First-principles data

rev-vdW-DF2//r2SCAN+rVV10 run on Ge(110), with one H on each top Ge atom, after adsorbing 0.7 HF per nm², reaction HF(g) → HF(surface, split or whole), 1.36 nm² cell (remark: r2SCAN+rVV10 missed its lab check on metals; a rebuilt layer, which a real surface needn't reach) finished: mean reaction energy (from zero up to this coverage) = 0.17 eV
RPBE//r2SCAN+rVV10 run on initially bare 4H-SiC(112̄0) after adsorption of 7.5 F per nm², reaction F(g) → F(surface), 1.07 nm² surface cell (remark: r2SCAN+rVV10 missed its lab check on metals) finished: mean reaction energy (from zero up to this coverage) = -5.05 eV
rev-vdW-DF2//r2SCAN+rVV10 run on bare Mo(211) following bromine adsorption, 8.3 × 10¹⁴ cm⁻² Br added, reaction HBr(g) → Br(surface) + 1/2 H2(g), 0.97 nm² surface cell (remark: r2SCAN+rVV10 missed its lab check; r2SCAN+rVV10's magnetism here may be an artefact) finished: mean reaction energy (from zero up to this coverage) = -2.21 eV
HSE06//r2SCAN+rVV10 run on hydroxylated monoclinic ZrO2(001), with 7.5 bridging OH per nm², after adsorbing 5.6 HF per nm², reaction HF(g) → HF(surface, split or whole), 1.07 nm² cell (remark: not checked against measurements; a lower structure may exist; a rebuilt layer, which a real surface needn't reach) finished: mean reaction energy (from zero up to this coverage) = -1.23 eV, mean reaction energy (from 3.7 per nm² up to this coverage) = -1.18 eV
RPBE//r2SCAN+rVV10 run on initially bare rutile TiO2(110), after replacing 2.6 O per nm² by S, reaction O(surface) + 1/2 S2(g) → S(surface) + 1/2 O2(g), 1.15 nm² cell (remark: not checked against measurements; sensitive to the slab's thickness) finished: mean reaction energy (from zero up to this coverage) = 2.43 eV
RPBE//r2SCAN+rVV10 run on bare Rh(100) following iodine adsorption, 7.0 × 10¹⁴ cm⁻² I added, reaction HI(g) → I(surface) + 1/2 H2(g), 1.15 nm² surface cell (remark: r2SCAN+rVV10 missed its lab check; r2SCAN+rVV10's magnetism here may be an artefact) finished: mean reaction energy (from zero up to this coverage) = -1.30 eV
rev-vdW-DF2//r2SCAN+rVV10 run on O/ZrN(100) with 9.5 O atoms nm⁻² adsorbed on the originally clean surface, reaction O(g) → O(surface), 0.84 nm² surface cell (remark: not checked against measurements; a rebuilt layer, which a real surface needn't reach; the slab may be too thin) finished: mean reaction energy (from zero up to this coverage) = -6.93 eV
RPBE//r2SCAN+rVV10 run on bare hexagonal La₂O₃(0001) after exchange of 1.7 O/nm², each for 2 Br, reaction O(surface) + Br2(g) → 2 Br(surface) + 1/2 O2(g), 1.20 nm² surface cell (remark: not checked against measurements) finished: mean reaction energy (from zero up to this coverage) = -0.50 eV
RPBE//r2SCAN+rVV10 run on clean (111) surface of cubic bixbyite In₂O₃ following hydrogen adsorption to a coverage of 20.3 atoms/nm², reaction 1/2 H2(g) → H(surface), 1.78 nm² surface cell (remark: not checked against measurements; a rebuilt layer, which a real surface needn't reach; electrons probably enter the slab's conduction band, so it's sensitive to the cell and method) finished: mean reaction energy (from 13.5 per nm² up to this coverage) = 0.44 eV
r2SCAN+rVV10 run on initially bare GaAs(110), after adsorbing 2.2 HBr per nm², reaction HBr(g) → HBr(surface, split or whole), 1.35 nm² cell (remark: this method missed its lab check on metals) finished: mean reaction energy (from zero up to this coverage) = -1.58 eV, mean reaction energy (from 0.7 per nm² up to this coverage) = -1.63 eV
RPBE//r2SCAN+rVV10 run on W(110), with half a layer of O in threefold hollows (2×1), after adsorbing 3.5 Cl per nm², reaction 1/2 Cl2(g) → Cl(surface), 1.13 nm² cell (remark: r2SCAN+rVV10 missed its lab check) finished: mean reaction energy (from zero up to this coverage) = -1.81 eV
r2SCAN+rVV10 run on initially bare Ir(100), after adsorbing 6.8 N per nm², reaction 1/2 N2(g) → N(surface), 1.18 nm² cell (remark: this method missed its lab check) finished: mean reaction energy (from zero up to this coverage) = -0.27 eV, mean reaction energy (from 3.4 per nm² up to this coverage) = -0.16 eV